F_O-doped MgZnO2 (Pmc21) at 3.12% site fraction, 1.3×10²¹ F/cm³, ordered alloy, periodic array of neutral dopants, site beside 2 Mg and 2 Zn, at the undoped r2SCAN lattice, site symmetry m, no spin-orbit coupling by TASK on r2SCAN geometries (remark: not checked against measurements; another form is close in energy, and other methods may prefer it) → Fermi energy above the conduction band edge for jellium doping of the pure host to the same electron density 1.032 eV
In-Ga-Zn oxide (amorphous, 2:2:1 metal atomic ratio), O atom (bonded to 2 In and 1 Ga; 3.92 Å from the defect) at interstitial H (charge -1; as a hydroxyl; nearest metals In at 2.6 Å, Ga at 2.7 Å, In at 2.8 Å, Ga at 2.8 Å and In at 2.8 Å) by r2SCAN (remark: not checked against measurements; a learned potential made the glass; metals trap two of the electrons, and in HSE06 such forms are almost never as stable as charge +1; includes a lasting rearrangement of the glass; without the cell's charged background, about 0.2 eV higher per unit of positive charge; with the core hole its sign may differ) → ΔE_B(O 1s, initial state) with respect to the pristine-film O average -0.33 eV, initial-state contribution to the O 1s binding energy shift, referenced to the same atom with no defect present -0.08 eV
bare silicon (001) surface with a 2×1 reconstruction, band of the antisymmetric Sn-H stretch of SnH3 bonded to Ge (one mode per cell) at the reacting site after the step SnH4(g) → SnH3* + H* (at neighbouring atoms of two dimers in one row (bare Ge and bare Ge)), 2.4 nm² cell by PBEsol (remark: the product may have lower forms) → vibrational frequency in the harmonic approximation 1889 cm-1
C in Fd-3m, interstitial Al, charge -1 by HSE06 (partly with r2SCAN force constants) + T-matrix (remark: not checked against measurements; from a small supercell, whose images affect the defect strongly) → ν_res, lowest resonant scattering frequency of phonons, sharp or broad, from phase shifts 10 THz
product complex of the gas-phase abstraction Si(CH3)3(N(CH3)2) + F → Si(CH2)(CH3)2(N(CH3)2) + HF, doublet by ωB97X-D3(BJ) → C–H distance (bond broken in the reaction) 3.03 angstrom, Mayer bond order of the reaction's scissile C–H bond 0.00, F–H distance (bond formed in the reaction) 0.98 angstrom, MBO of the F–H bond that forms in the reaction 0.83
cyclo[CH(SiCl2)CHCHCHCH]* → (Cp)* + SiCl2* on the Mo/Si-terminated tetragonal MoSi2(110) surface by RPBE//rev-vdW-DF2 (remark: not checked against measurements) → ΔE of reaction with adsorbates at infinite separation 0.41 eV
one Sr atom on free-standing single-layer 1H-MoS2 with 3 vacant S columns around one ring, at the transition state for passing through by r2SCAN+rVV10 → E_def of the sheet 3.50 eV
amorphous SiO2 with 4.1 F atoms/nm², surface Si atom (bonded to 4 O, and to N of the adsorbate; 1.4 Å below the adsorbate-free surface's top heavy atom) beside intact adsorbed HNMe2, coverage 0.69 per nm² by HSE06 ΔSCF on r2SCAN+rVV10 geometries (remark: its lab check passed, but had no case like this; one small patch, and a learned potential made the glass; the surface is metastable, as it has a lower form) → binding energy E_b of the silicon 2p3/2 level with respect to the vacuum level of the surface without adsorbates (calibrated to one measured line) 109.54 eV, ΔBE(Si 2p3/2) vs. the substrate peak -0.03 eV
germanium in Fd-3m, substitutional As on the Ge site at a perfect screw dislocation, Burgers vector 1/2⟨110⟩, line along ⟨110⟩, core structure: glide set, reconstructed with a double period, one defect per 16.1 Å of line by r2SCAN (remark: this method missed its lab check in Si; the clean core has a lower form, which was corrected for) → segregation energy to the dislocation with E_F at VBM + 0.05 eV, sign chosen so that positive means attraction 0.14 eV, segregation energy to the dislocation with E_F at VBM + 0.15 eV, sign chosen so that positive means attraction 0.22 eV
reactant complex of the gas-phase oxidative addition Ru(Me-amd)2(CO) + N2H4 → Ru(Me-amd)2(NH2)2(CO), singlet; Me-amd: N,N'-dimethylacetamidinate by ωB97X-D3(BJ) → length of the N-N bond cleaved in the reaction 1.43 angstrom, MBO(N–N), bond broken by the reaction 1.07, Ru-N distance, shorter of the reaction's new bonds 2.14 angstrom, MBO of the shorter Ru–N bond formed by the reaction 0.49, Ru···N separation for the longer bond made in the reaction 3.00 angstrom, ruthenium–nitrogen Mayer bond order for the longer bond formed during the reaction 0.03
indium phosphide in F-43m, recoil event initiated on the indium sublattice, bonded to 4 P, 144-atom cell at 0 K, kicked about 3° off [-1-1-1], 68° from pointing at a bonded neighbour, on a line that passes 2.2 Å from the P atom 4.4 Å ahead, one trajectory after a recoil of 10.9 eV by r2SCAN molecular dynamics (remark: may be off, as a trajectory didn't conserve energy well) → recoil atom displacement after 7.84 fs 0.33 angstrom, recoil atom displacement after 10.51 fs 0.45 angstrom, recoil atom displacement after 15.94 fs 0.67 angstrom, recoil atom displacement after 24.31 fs 1.00 angstrom, recoil atom displacement after 33.02 fs 1.34 angstrom, recoil atom displacement after 51.96 fs 2.01 angstrom
shorted FeCAP made of (111)-oriented Pca21 Hf0.5Zr0.5O2 and Ru(0001) electrodes, 6 cation planes thick, ordered alloy, hcp Ru strained to fit the film, abrupt single-domain model, polarization counted from cubic fluorite, with Ta in place of the metal of the electrode's first plane at its top interface, at the top electrode by r2SCAN+rVV10 (remark: this method missed its lab check; an electrode reconstructed; includes any change in the interface's bonding) → change in electron Schottky barrier height on polarization reversal (P away from minus toward the electrode) 0.06 eV, effective screening length 0.008 angstrom
decomposition of adsorbed SiF2N(CH3)2 to adsorbed SiFN(CH3)2 and adsorbed F on silicon-terminated HfSi(210) (indexed with b < c < a) by harmonic transition-state theory on r2SCAN+rVV10//rev-vdW-DF2 (remark: the same calculation in rev-vdW-DF2 missed its lab check on barriers) → log₁₀ of the forward rate constant k_f (s⁻¹) at 200 °C 9.1, log₁₀ of the forward rate constant k_f (s⁻¹) at 300 °C 9.8, log₁₀ of the forward rate constant k_f (s⁻¹) at 400 °C 10.3, log10 of the backward rate constant in site⁻¹ s⁻¹ at 300 °C and unit coverages 7.8
regular Si atom (as a self-trapping site) near the interface of SiO2 on Si(110), 4.4 Å into the amorphous SiO2 from interface 1, at a site bonded to 4 O by HISS (remark: one site in one model; shallow levels aren't counted) → equilibrium charge state for any Fermi level position in the Si gap 0.00 e
NH3 adsorbed on the Al/Cu-terminated (001) surface of η2-CuAl, indexed with b < c < a by RPBE//rev-vdW-DF2 (remark: the same calculation in rev-vdW-DF2 missed its lab check on binding energies) → G_ads (harmonic), 10 Pa, 200 °C 0.40 eV, G_ads (harmonic), 10 Pa, 300 °C 0.62 eV, G_ads (harmonic), 10 Pa, 400 °C 0.84 eV
aqueous cleavage of the Ge-Ge bond of Ge(OGeH3)2(GeH3)-GeH3 (a cluster model of germanium under its native oxide) by HF, 3 further explicit waters, etchant at 1 mol/L, associative path by r2SCAN-D4/SMD//B3LYP-D4 (remark: this method missed its lab check; no saddle was found, so a constrained structure stands in for it) → ΔG(TS2, Ge–Ge cleavage) vs. separated reactants at 25 °C 121.4 kJ/mol
nitrided SiO2 on Si0.75Ge0.25(110) pseudomorphically strained to Si, Si atom (bonded to 1 O at 1.62 Å, 1 N at 1.75 Å and 2 Si at 2.30 to 2.39 Å; 1.8 Å from the defect's centre; 0.8 Å into the Si0.75Ge0.25 from the interface) at an N dangling bond (backed by two Si) (charge 0; spin moment 1 μB; 0.2 Å into the Si0.75Ge0.25 from the interface) in a stack by HSE06 (remark: one small model of the interface; the defect has rebonded away from its first site) → Si IAO charge (ground state) 0.92 e
R-3c α-Ga2O3 with 1.56% Hf_Ga (Hf concentration 6.5×10²⁰ cm⁻³), periodic array of neutral dopants, at the undoped r2SCAN lattice, no spin-orbit coupling by TASK on r2SCAN geometries (remark: not checked against measurements) → penetration of the Fermi level into the rigid conduction band of the undoped host filled with as many electrons 0.822 eV, density of states at the Fermi energy for a rigid-band model of the pristine host with equal electron density 1.4e+21 per eV per cm³
Si0.75Ge0.25(001)-(2×1) with H background coverage around the reaction site, reaction Ge2H6(g) → GeH3* + GeH3* (dissociative adsorption) at the two atoms of one dimer (bare Si and bare Si), 2.41 nm² cell by r2SCAN+rVV10 (remark: not checked against measurements; one random arrangement of the alloy) → ΔE_ads before reaction (negative if bound) -0.51 eV, reaction energy relative to the separated reactants, product at the best site found -2.67 eV
hydroxylated monoclinic ZrO2(-111), with 4.5 bridging OH per nm², surface Zr atom (bonded to 7 O and H; 1.7 Å below the adsorbate-free surface's top heavy atom) beside intact adsorbed trisilylamine, coverage 0.75 per nm² by HSE06 ΔSCF on r2SCAN+rVV10 geometries (remark: its lab check passed, but had no case like this; its calibration, in a metal, may not carry over; less sure for a transition metal in a compound) → binding energy E_b of the zirconium 3d5/2 level with respect to the vacuum level of the surface without adsorbates (calibrated to one measured line) 186.23 eV
the aqueous cleavage of the In-N bond of InCl2(H2O)-NHIn(OH)2(H2O) (a cluster model of InN) by H3PO4, 3 further explicit waters, etchant at 1 mol/L, a path on which the metal first binds the new group by ωB97M-V/C-PCM//B3LYP-D4 (remark: this method missed its lab check; includes the metal's uptake of water; the metal may hold too few waters; forms with a further bridge, which can be much lower, were left out) → ΔG of the product complex vs. separated reactants (25 °C) -109.0 kJ/mol
wurtzite aluminum nitride in P63mc, vanadium substitutional on Al, in its lowest form at each charge by r2SCAN (remark: not checked against measurements) → relaxation volume for q = +1, E_F at the VBM 1.7 Å³, relaxation volume of the defect with charge +1, electron chemical potential at the CBM 8.5 Å³, dE_f/dε_∥ ((001) biaxial strain, tension positive, charge state +1, E_F = E_VBM) 39 meV/%, ∂E_form/∂ε for [100] uniaxial loading with free lateral relaxation, tensile strain positive, charge +1, Fermi energy at the VBM 14 meV/%
zirconium disilicide in Cmcm, Be in an interstitial position by optB86b-vdW on r2SCAN geometries (remark: not checked against measurements) → E_sol(Be) vs. bulk Be 0.93 eV
thermal atomic layer deposition of Mo on Mo(111) using Mo(C6H6)2, O2 and H2, pulsed in that order, doses: 10 Pa for 2 s then 100 Pa for 10 s then 100 Pa for 10 s, with 5 s purges by a mean-field microkinetic model on optB88-vdW//rev-vdW-DF2 (worse than guessing on published processes) (remark: this model missed its lab check; the model has no sink for the precursor's carbon, so any that stays limits growth; saturation is unsure, as dense layers rebuild the surface; self-limited growth) → net growth per cycle (GPC) of Mo at 400 °C 1.5 atoms/nm²
Ir(111) with no preadsorbed species, band of the symmetric Si-C stretch of CH3 bonded to Si (one mode per cell) at the reacting site before the step Cl* + SiMe3* → SiMe3Cl (earlier: SiMe3Cl dissociates at its bond to Cl), 1.0 nm² cell by PBEsol (remark: such values missed their lab check in r2SCAN+rVV10) → vibrational frequency in the harmonic approximation 608 cm-1
4H-silicon carbide in P63mc, vanadium substitutional on Si paired with a F substitutional on C, 4H polytype, charge -1, spin 3/2, on the hexagonal site of Si and the quasi-cubic site of C, about Cs symmetry, nucleus: F with 1 Si at 1.62 Å and 1 V at 1.97 Å, part of the defect, 1.97 Å from the atom with the most spin by r2SCAN on HSE06 geometries (remark: in a test radical the isotropic part was over 25% off the all-electron value) → ¹⁹F isotropic hyperfine interaction A_iso 35.2 MHz, ¹⁹F dipolar hyperfine coupling T (A∥ = A_iso + 2T) 21.5 MHz
slab model of the monoclinic HfO2 (111) surface (P21/c, free-standing, 6 cation layers), bare, doped with 2 Gd for Hf and 1 O vacancy per 49 Å² cell, dopants in the middle layers by LDA on r2SCAN+rVV10 geometries (remark: not checked against measurements) → dopant formation energy with bixbyite Gd2O3 as source and monoclinic HfO2 as sink 0.697 eV per Gd, magnitude of the doping-induced change in the vacuum-level step 0.23 eV
(111) facet of In2O3 in the bixbyite structure, hydroxylated to 3.4 bridging OH per nm², Ti atom (in C6H18N3Ti; bonded to 3 N, and to O of the surface) of the adsorbed product of the step O-H* + Ti(NMe2)4 → O-Ti(NMe2)3* + HNMe2, coverage 0.56 per nm² by r2SCAN on r2SCAN+rVV10 geometries (remark: the product may have lower forms) → ground-state QTAIM charge of Ti 2.07 e, QTAIM charge of Ti in the presence of the core hole, including the hole's charge 1.81 e, adsorbate Bader electron gain in the core-hole state (overstates charge transfer) 0.47
MgZn7Se8 in F-43m, C in an interstitial position, an ordered alloy by HSE06 (remark: a lower state may be missing; this method missed its lab check on levels) → spectral width of the emission at T = 300 K (e⁻ capture, initial q = +1) 0.42 eV
intermediate in the aqueous oxidation of the Si-C bond of Si(OH)2F-CH3 (a cluster model of a low-k organosilicate) by H2O2 with F⁻, 3 further explicit waters, etchant at 1 mol/L, its parts already together, multistep oxidation; at this point: adduct by B3LYP-D4/C-PCM → Si–C_LG distance (LG: leaving group) 1.872 angstrom
AlN (wurtzite, overall cation-site occupancy: Mg 25%, Hf 25%, adjacent basal planes filled with dopants in turn), stress-free, Al24Mg12Hf12N48 cell, uniform polarization reversal through the layered hexagonal structure by HSE06 on r2SCAN+rVV10 geometries (remark: not checked against measurements) → energy barrier for polarization reversal 47.8 meV per formula unit
hafnium silicate in I41/amd, Ti substitutional on Hf paired with a La substitutional on Hf, charge +1, spin 1, about C1 symmetry, nucleus: O with 1 Si at 1.64 Å and 1 Hf at 2.07 Å, with the most spin by r2SCAN on HSE06 geometries → electric quadrupole interaction constant eQV_zz/h of O-17 -8.32 MHz, atomic spin population (Voronoi partitioning) 0.543 electrons